Li2FCl in P3m1, (11-20) surface, 7.1 Å film / DFT (PBE) / electron affinity: 1.67 eV
IrRuSnZn in P4mm / DFT (PBEsol) / bulk modulus: 213 GPa